Calculated properties

Formula, Theory, Remark, Saddle-point energy with respect to the gaseous reactant [eV]
the reaction SiCl3N(C(CH3)(NCH(CH3)2))(CH(CH3)2)* → SiCl2N(C(CH3)(NCH(CH3)2))(CH(CH3)2)* + Cl* on Ni/Si-terminated NiSi(111), rev-vdW-DF2, this method missed its lab check, -0.48